Simulation summary

uranium palladium antimonide UPdSb2 (space group P4/nmm), +3% biaxial strain in the (001) plane, other dimensions held / DFT-PBEsol / density of states within about 0.4 eV of the Fermi energy 1.889 states/eV per atom / maximum local spin moment 1.952 μ_B / energy relative to the unstrained structure 26.44 meV per atom / mean in-plane normal stress in the tension-positive convention 5.856 GPa
Mg3Y3RhCuZn (space group P-6) / DFT-r2SCAN / density of states within about 0.4 eV of the Fermi energy 0.720 states/eV per atom